Simulation summary

The (100) surface of HfMoO4 [Cmmm] (10.0 Å film) was studied in PET-OMat-S (machine-learned potential), where its specific surface energy equals 1.17 J/m2.
Rh5V3 [Amm2] was studied in GGA-PBEsol, where its computed band gap equals 0.00 eV.
Within r²SCAN, a sheet of Ni5AsTe2 (remark: doubtful: the cell's symmetry or starting geometry may have kept it from a lower structure) is found to have a unit-cell parameter a of 3.727 Å and a vertical distance between the top and bottom atoms of 6.526 Å.
A neutral Ir vacancy defect in IrNi3Sc2 [R-3m] (24 atoms per supercell, pure elements as reference) was studied in GGA-PBEsol, where its formation energy equals 3.14 eV.
Within r²SCAN, YbPdBi [F-43m] is found to have a unit-cell parameter a of 6.703 Å. When it is measured, a = 6.59 Å (MgAgAs type).
A neutral He interstitial in YPdAs [P4/nmm] (24-atom cell, from the pure elements) was studied in GGA-PBEsol, where its formation energy equals 1.69 eV.
Within LDA, a sheet of ordered ZrS0.5Se1.5 [Pmn2_1] (4-layer) (remark: doubtful) is found to have an ionization potential of 5.66 eV.
Within r²SCAN, LiMgNaTe2 [Cm] is found to have a bulk modulus of 25 GPa.